DFT results

According to DFT-r2SCAN, Hf on Y's site next to interstitial O in cubic Y2O3 (space group Ia-3) (charge -2, C1 symmetry, local vibrational mode: the 2nd highest of 3) (remark: may lie within the host's longitudinal optical band) has a share of the mode's kinetic energy (on an O 2.50 Å from the defect's O) of 0.33, a share of the mode's kinetic energy (on the defect's O) of 0.17, a share of the mode's kinetic energy (on a nearby O) of 0.11, a share of the mode's kinetic energy (on an O 2.53 Å from the defect's O) of 0.07, a share of the mode's kinetic energy (on an O 2.65 Å from the defect's O) of 0.04 and a share of the mode's kinetic energy (on an O 2.72 Å from the defect's O) of 0.03.
At the DFT-r2SCAN level, a nearest-neighbor P_Te–As_Te pair in zinc-blende cadmium telluride (space group F-43m) (charge +2, C1 symmetry, local vibrational mode: the 4th highest of 5 found about its light atoms, mostly of atoms other than the defect's P) (remark: the defect has a further local mode, which wasn't calculated) shows a share of the mode's kinetic energy (on an As 2.33 Å from the defect's P) of 0.54, a share of the mode's kinetic energy (on a nearby Cd) of 0.30, a share of the mode's kinetic energy (on the defect's P) of 0.04 and a share of the mode's kinetic energy (on a nearby Te) of 0.03.
According to DFT-r2SCAN, the point defect H_i in zircon-type ZrSiO4 (charge +1, C1 symmetry, local vibrational mode: the 2nd highest of 4, a bend or wag of H across its bond to O) has a share of the mode's kinetic energy (on the defect's H) of 0.90, a share of the mode's kinetic energy (on an O 1.00 Å from the defect's H) of 0.05, a share of the mode's kinetic energy (on a nearby Si) of 0.02 and an angle of the motion from the c axis (for the defect's H) of 64 degrees.
According to DFT-r2SCAN, Mg on In's site next to P on In's site in zinc-blende InP (space group F-43m) (charge -1, C1 symmetry, local vibrational mode: the 2nd highest of 14 found about its light atoms) (remark: further local modes may be missing) has a share of the mode's kinetic energy (on the defect's P) of 0.51, a share of the mode's kinetic energy (on a P 2.26 Å from the defect's P) of 0.18, a share of the mode's kinetic energy (on a P 2.28 Å from the defect's P) of 0.17, a share of the mode's kinetic energy (on a P 2.23 Å from the defect's P) of 0.09 and an angle of the motion from a ⟨110⟩ direction (for the defect's P) of 19 degrees.
According to DFT-r2SCAN, a nearest-neighbor B_Ga–B_Ga pair in α-gallium nitride (charge +1, C1 symmetry, local vibrational mode: the 8th highest of 13 found about its light atoms, in a phonon gap) (remark: further local modes may be missing) has a share of the mode's kinetic energy (on the defect's B with the longer distance to its nearest N) of 0.21, a share of the mode's kinetic energy (on an N 1.65 Å from the defect's B, the higher in share of 2 such) of 0.17, a share of the mode's kinetic energy (on an N 1.66 Å from the defect's B) of 0.14, a share of the mode's kinetic energy (on an N 1.60 Å from the defect's B) of 0.13, a share of the mode's kinetic energy (on an N 1.65 Å from the defect's B, the lower in share of 2 such) of 0.12 and an angle of the motion from the c axis (for the defect's B with the longer distance to its nearest N) of 38 degrees.
According to DFT-r2SCAN, C on O's site next to Sr on Zr's site in monoclinic ZrO2 (space group P21/c) (charge +2, at a 3-fold site of O, C1 symmetry, local vibrational mode: the 3rd highest of 3) (remark: the structure may be metastable in r2SCAN) has a share of the mode's kinetic energy (on an O 1.32 Å from the defect's C) of 0.44, a share of the mode's kinetic energy (on an O 1.30 Å from the defect's C) of 0.41 and a share of the mode's kinetic energy (on the defect's C) of 0.11.
According to DFT-r2SCAN, O on S's site next to Ti on Mo's site in 2H-MoS2 (space group P63/mmc) (2H polytype, at the measured lattice, charge -2, Cs symmetry, local vibrational mode: the 2nd highest of 3) (remark: may lie within the host's longitudinal optical band) has a share of the mode's kinetic energy (on the defect's O) of 0.84, a share of the mode's kinetic energy (on a Ti 2.02 Å from the defect's O) of 0.05, a share of the mode's kinetic energy (on a Mo 2.06 Å from the defect's O) of 0.04, a share of the mode's kinetic energy (on a Mo 2.05 Å from the defect's O) of 0.04 and an angle of the motion from the c axis (for the defect's O) of 90 degrees.
According to DFT-r2SCAN, a nearest-neighbor H_i–H_i pair in CuAu-I ordered GaInAs2 (space group P-4m2) (In and Ga in alternate (001) planes (the real alloy is mostly random), charge 0, Cs symmetry, local vibrational mode: the 2nd highest of 4, mainly a rattling of the whole H2 molecule) (remark: less sure, as it changed much with one k-point) has a share of the mode's kinetic energy (on one of the defect's two H) of 0.50, a share of the mode's kinetic energy (on the other of the defect's two H) of 0.49 and an angle of the motion from the c axis (for one of the defect's two H) of 72 degrees.
At the DFT-r2SCAN level, a nearest-neighbor H_i–C_i pair in cubic diamond (carbon) (charge 0, Cs symmetry, local vibrational mode: the 2nd highest of 7, shared by the defect's C and H) shows a share of the mode's kinetic energy (on a C 1.31 Å from the defect's C) of 0.44, a share of the mode's kinetic energy (on the defect's C) of 0.32, a share of the mode's kinetic energy (on the defect's H) of 0.21 and an angle of the motion from a ⟨100⟩ direction (for the defect's C) of 4 degrees.
At the DFT-r2SCAN level, a nearest-neighbor N_O–B_Mg pair in rock-salt magnesium oxide (charge 0, Cs symmetry, local vibrational mode: the 3rd highest of 4) shows a share of the mode's kinetic energy (on the defect's N) of 0.29, a share of the mode's kinetic energy (on an O 1.47 Å from the defect's B, the higher in share of 2 such) of 0.27, a share of the mode's kinetic energy (on an O 1.47 Å from the defect's B, the lower in share of 2 such) of 0.27, a share of the mode's kinetic energy (on the defect's B) of 0.10 and an angle of the motion from a ⟨111⟩ direction (for the defect's N) of 22 degrees.
At the DFT-r2SCAN level, a nearest-neighbor Ge_Al–Be_Al pair in wurtzite aluminum nitride (charge +1, C1 symmetry, local vibrational mode: the only one, in a phonon gap) shows a share of the mode's kinetic energy (on the defect's Be) of 0.27, a share of the mode's kinetic energy (on an N 1.77 Å from the defect's Be) of 0.25, a share of the mode's kinetic energy (on an N 1.71 Å from the defect's Be) of 0.03 and an angle of the motion from the c axis (for the defect's Be) of 81 degrees.
According to DFT-r2SCAN, N on Ge's site next to interstitial O in diamond-cubic Ge (space group Fd-3m) (at the measured lattice, charge -1, C1 symmetry, local vibrational mode: the highest of 4, an asymmetric Ge-O-Ge stretch) has a share of the mode's kinetic energy (on the defect's O) of 0.90, a share of the mode's kinetic energy (on a Ge 1.76 Å from the defect's O) of 0.05, a share of the mode's kinetic energy (on a Ge 1.80 Å from the defect's O) of 0.03, a share of the mode's kinetic energy (on the defect's N) of 0.02 and an angle of the motion from a ⟨111⟩ direction (for the defect's O) of 3 degrees.
According to DFT-r2SCAN, a nearest-neighbor Na_Zn–N_O pair in B4 zinc oxide (charge -1, C3v symmetry, local vibrational mode: the 2nd highest of 2, in a phonon gap) has a share of the mode's kinetic energy (on the defect's N) of 0.33, a share of the mode's kinetic energy (on a nearby O, the highest in share of 3 such) of 0.08, a share of the mode's kinetic energy (on a nearby O, the 2nd highest in share of 3 such) of 0.07, a share of the mode's kinetic energy (on a nearby O, the 3rd highest in share of 3 such) of 0.07, a share of the mode's kinetic energy (on a Na 2.28 Å from the defect's N) of 0.06 and a share of the mode's kinetic energy (on a Zn 1.92 Å from the defect's N, the highest in share of 3 such) of 0.03.
At the DFT-r2SCAN level, a nearest-neighbor C_O–C_O pair in ferroelectric orthorhombic hafnia (charge 0, at a 4-fold site of O, C1 symmetry, local vibrational mode: the 2nd highest of 2, mainly a stretch of Hf-C) (remark: may lie within the host's longitudinal optical band) shows a share of the mode's kinetic energy (on one of the defect's two C) of 0.53, a share of the mode's kinetic energy (on a nearby O) of 0.21 and a share of the mode's kinetic energy (on the other of the defect's two C) of 0.04.
According to DFT-r2SCAN, a nearest-neighbor H_i–Sr_La pair in rhombohedral perovskite LAO (charge 0, C1 symmetry, local vibrational mode: the highest of 3, mainly a stretch of O-H) has a share of the mode's kinetic energy (on the defect's H) of 0.94, a share of the mode's kinetic energy (on an O 0.98 Å from the defect's H) of 0.06 and an angle of the motion from the c axis (for the defect's H) of 49 degrees.
According to DFT-r2SCAN, a nearest-neighbor O_i–Si_In pair in bixbyite indium(III) oxide (space group Ia-3) (charge -1, C1 symmetry, local vibrational mode: the 5th highest of 6 found about its light atoms, mostly of atoms other than the defect's Si and O) (remark: further local modes may be missing) has a share of the mode's kinetic energy (on an O 2.48 Å from the defect's O) of 0.66, a share of the mode's kinetic energy (on a nearby O) of 0.15 and a share of the mode's kinetic energy (on the defect's O) of 0.02.
According to DFT-r2SCAN, a nearest-neighbor Vac_Ga–Al_Ga pair in IGZO (space group P2/m) (Ga and Zn ordered in rows, charge -3, C1 symmetry, local vibrational mode: the highest of 2 found about its light atoms, mainly a stretch of O-Al) has a share of the mode's kinetic energy (on an O 1.75 Å from the defect's Al) of 0.66 and a share of the mode's kinetic energy (on the defect's Al) of 0.28.
According to DFT-r2SCAN, Ga on As's site next to Si on As's site in zinc-blende GaAs (space group F-43m) (charge -1, Cs symmetry, local vibrational mode: the 3rd highest of 3) (remark: the structure may be metastable in r2SCAN) has a share of the mode's kinetic energy (on the defect's Si) of 0.75, a share of the mode's kinetic energy (on a Ga 2.43 Å from the defect's Si) of 0.12, a share of the mode's kinetic energy (on a Ga 2.41 Å from the defect's Si) of 0.10 and an angle of the motion from a ⟨110⟩ direction (for the defect's Si) of 6 degrees.
At the DFT-r2SCAN level, the point defect H_i in calcium fluoride (space group Fm-3m) (charge +1, D2h symmetry, local vibrational mode: the highest of 3, an asymmetric F-H-F stretch) shows a share of the mode's kinetic energy (on the defect's H) of 0.96 and an angle of the motion from a ⟨100⟩ direction (for the defect's H) of 2 degrees.
At the DFT-r2SCAN level, a nearest-neighbor O_i–Mg_Si pair in 4H-silicon carbide (4H polytype, charge -1, Cs symmetry, local vibrational mode: the 2nd highest of 2, mostly of atoms other than the defect's O) shows a share of the mode's kinetic energy (on a C 1.36 Å from the defect's O) of 0.76, a share of the mode's kinetic energy (on a nearby Si, the higher in share of 2 such) of 0.10 and a share of the mode's kinetic energy (on a nearby Si, the lower in share of 2 such) of 0.10.
At the DFT-r2SCAN level, a nearest-neighbor O_As–Be_Al pair in zinc-blende aluminum arsenide (space group F-43m) (charge 0, C3v symmetry, local vibrational mode: the 4th highest of 7, mostly of atoms other than the defect's O and Be, 2-fold degenerate, in a phonon gap) shows a share of the mode's kinetic energy (on an Al 1.93 Å from the defect's O, the highest in share of 3 such) of 0.15, a share of the mode's kinetic energy (on an Al 1.93 Å from the defect's O, the 2nd highest in share of 3 such) of 0.15, a share of the mode's kinetic energy (on an Al 1.93 Å from the defect's O, the 3rd highest in share of 3 such) of 0.13, a share of the mode's kinetic energy (on a nearby Al, the higher in share of 2 such) of 0.05 and a share of the mode's kinetic energy (on a nearby Al, the lower in share of 2 such) of 0.04.
According to DFT-r2SCAN, a nearest-neighbor H_i–Mg_Ti pair in antiferrodistortive STO (charge -1, Cs symmetry, local vibrational mode: the highest of 3, mainly a stretch of O-H) (remark: the perfect host has unstable modes in r2SCAN) has a share of the mode's kinetic energy (on the defect's H) of 0.94, a share of the mode's kinetic energy (on an O 0.97 Å from the defect's H) of 0.06 and an angle of the motion from the c axis (for the defect's H) of 79 degrees.
At the DFT-r2SCAN level, C on B's site next to interstitial H in BN (space group F-43m) (charge -2, C1 but nearly Cs symmetry, local vibrational mode: the 3rd highest of 3, a bend or wag of H across its bond to C) shows a share of the mode's kinetic energy (on the defect's H) of 0.80, a share of the mode's kinetic energy (on a B 1.58 Å from the defect's C) of 0.04, a share of the mode's kinetic energy (on an N 1.47 Å from the defect's C, the higher in share of 2 such) of 0.03, a share of the mode's kinetic energy (on an N 1.47 Å from the defect's C, the lower in share of 2 such) of 0.03 and an angle of the motion from a ⟨111⟩ direction (for the defect's H) of 8 degrees.
At the DFT-r2SCAN level, the point defect S_Zn in zinc-blende ZnS (space group F-43m) (charge +1, Cs but nearly C2v symmetry, local vibrational mode: the 2nd highest of 3, an asymmetric S-S-S stretch) (remark: may lie within the host's longitudinal optical band) shows a share of the mode's kinetic energy (on the defect's S) of 0.30, a share of the mode's kinetic energy (on an S 2.13 Å from the defect's S, the higher in share of 2 such) of 0.12, a share of the mode's kinetic energy (on an S 2.13 Å from the defect's S, the lower in share of 2 such) of 0.10, a share of the mode's kinetic energy (on a nearby S, the highest in share of 3 such) of 0.06, a share of the mode's kinetic energy (on a nearby S, the 2nd highest in share of 3 such) of 0.03 and a share of the mode's kinetic energy (on a nearby S, the 3rd highest in share of 3 such) of 0.02.